Calculated properties

With DFT-r2SCAN, we obtain for Al1 Cu5 Ni6 in Immm, orthorhombic (ε = +2% along [010], all other strain components zero) a mean distance to the nearest neighbour of 2.491 Å, a shortest distance from Ni to its first shell of neighbours of 2.483 Å and a longest distance from Ni to its first shell of neighbours of 2.535 Å.

Calculations on Co1 Ga1 Ru1 Ta1 in F4̄3m, cubic ((111) in-plane biaxial strain of -2%) with PBEsol+DMFT yield a largest lasting moment of a d shell in the paramagnet of 0.521 μB, a largest instantaneous moment of a d shell of 1.475 μB and a mass enhancement of the quasiparticles of 1.665.

With DFT-PBEsol, we obtain for Al1 Ge2 Ni3 in P4/mmm, tetragonal (at a pressure of 2.5 GPa) a density of states within about 0.2 eV of the Fermi level of 0.387 states/eV per atom.

With PET-OMat-S+D3(BJ) (machine-learned potential), we obtain for Bi1 Ge1 I6 Tl1 in P312, trigonal a bulk modulus of 16 GPa.

Calculations on Ca2 Co1 Ru1 Sn4 in Amm2, orthorhombic ((001) in-plane biaxial strain of +1%) with DFT-HSE06 yield a volume of 21.8 Å³ per atom.

Calculations on a sheet of Ge2S3Te (-0.8% biaxial strain in its plane) with SCAN+rVV10 (remark: doubtful) yield a work function of 5.34 eV.

Calculations on Fe1 Mn1 in P4/mmm, tetragonal with DFT (LDA) (remark: doubtful: it includes the strain energy of another functional's geometry) yield a formation energy of -0.08 eV per atom.

With rev-vdW-DF2, we obtain for Hf2 Se8 Sn1 Zr1 in C2/m, monoclinic a formation energy of -1.05 eV per atom.

Calculations on Al1 Fe1 U1 in P6̄2m, hexagonal with DFT-PBEsol yield a density of states within about 0.2 eV of the Fermi level of 1.712 states/eV per atom, a spin polarisation near the Fermi level of 26.10 % and a largest spin moment on one atom of 0.672 μB.

Calculations on Au2 Pb1 Sn3 Sr3 in P1̄, triclinic (P1 ordering, 0% unlike pairs) with DFT-HSE06 (remark: doubtful: it includes the strain energy of another functional's geometry) yield an energy relative to the Cm order with 33% unlike pairs of -0.339 meV/atom.

With PET-OMat-S (machine-learned potential), we obtain for Fe2 Ni1 Pt1 Si4 in Amm2, orthorhombic a volume of 12.4 Å³ per atom.

With DFT-PBEsol, we obtain for Co2 Ge2 Y1 in I4/mmm, tetragonal a formation energy of -0.68 eV per atom.